| compound | symmetry | case | functional | remark | result |
|---|---|---|---|---|---|
| amorphous HfSiO4 | - | reaction Si-O + HBr → Si-Br + H-O of one molecule with one Si-O bond, at one 1.6 Å bond picked for a low transition state and for a low product, with the attacked Si bonded to 4 O, and the leaving O to 2 Si at an angle of 130° to the bond | r²SCAN on r²SCAN+rVV10 geometries | barely checked against measurements; a learned potential made the glass; other bonds change too; probably about 0.2 eV too low, to judge by coupled cluster on molecules; the search is unsure in glasses with a metal; the highest of 2 saddles; the attacked bond doesn't fully break; a higher saddle may lie on the way | transition-state energy relative to the gas-phase molecule and pristine glass 0.87 eV |
| divanadium nitride | P3̄1m | vacancy-assisted Be migration, on V's site, paired with a vacancy of V, rich limits set by the pure elements or spontaneous vacancies, ignoring other compounds | r2SCAN meta-GGA | this method missed its lab check; a structure wasn't relaxed in its final electronic state; diffusion in real samples may be far faster | V-rich activation energy for diffusion via equilibrium vacancies 4.90 eV; N-rich activation energy for diffusion via equilibrium vacancies 3.26 eV |
| solid Ti(iPr-amd)(C5Me5)(Et) | - | molecular crystal, space group P21/c, 8 formula units per primitive cell | rev-vdW-DF2 | this method missed its lab check on differences between like compounds; this functional's sublimation energies depend on the pseudopotentials | static energy of sublimation ΔE_sub, phonons and molecular vibrations excluded 124.8 kJ/mol; ΔH_sub(298 K) estimated as ΔE_static − 2RT 119.9 kJ/mol; crystal dissociation energy into unrelaxed monomers 129.2 kJ/mol; conformational energy change from the in-crystal to the relaxed gas-phase geometry -4.4 kJ/mol |
| amorphous In-Ga-Zn oxide (In:Ga:Zn = 3:1:1) | - | O atom (bonded to 2 In and 1 Ga; 2.84 Å from the defect) at an O vacancy with one H 2.7 Å away (charge -1; as H on metal; the missing O was bonded to 2 In and 1 Ga; the metals nearest to the vacant site are In at 1.5 Å, Ga at 1.7 Å, In at 2.9 Å, Zn at 3.2 Å and In at 3.3 Å) | r2SCAN meta-GGA | not checked against measurements; a learned potential made the glass; metals trap two of the electrons, and in HSE06 such forms are almost never as stable as charge +1; includes a lasting rearrangement of the glass; without the cell's charged background, about 0.2 eV higher per unit of positive charge; with the core hole its sign may differ | O 1s XPS binding energy shift (initial-state approximation) referenced to the mean of all O sites in the defect-free film 0.08 eV; initial-state chemical shift of the O 1s XPS binding energy from the same atom's defect-free value 0.00 eV |